Task: estimate the HSE06 result for CuPdSrGe2 in No. 119 (at 12 GPa).
Answer: lowest q = 0 optical phonon frequency ν_opt (minus sign if imaginary) 63.44 cm⁻¹

Q: What does r2SCAN give for ordered In0.4Ga0.4Al0.2Sb in No. 160?
A: The lowest q = 0 optical phonon frequency ν_opt (minus sign if imaginary) is 28.43 cm⁻¹.

Q: What does MACE-MPA-0 (machine-learned potential) give for NiCoLa2O6 in No. 148 (+2.4% shear strain between [11-20] and [1-100])?
A: The lowest q = 0 optical phonon frequency ν_opt (minus sign if imaginary) is 37.52 cm⁻¹.

Task: estimate the HSE06 result for InAlSc in No. 216.
Answer: lowest q = 0 optical phonon frequency ν_opt (minus sign if imaginary) 168.1 cm⁻¹